Simulation summary

Si8C2Sn5Ge (space group Amm2, #38) | DFT-LDA (remark: doubtful: it includes the strain energy of another functional's geometry) | energy of mixing ΔE_mix (reference states: Si4CGe3 and Si4CSn3, both in space group Pmm2) 27.75 meV/atom